First-principles data

SrLaNi2 [Amm2] by DFT-r2SCAN => field gradient Vzz (Sr) 2.13 ×10²¹ V/m², field gradient's asymmetry (Sr) 0.61, quadrupole coupling size (Sr) 15.7 MHz, highest NQR line (Sr) 2.54 MHz, field gradient Vzz (La) 9.00 ×10²¹ V/m², field gradient's asymmetry (La) 0.48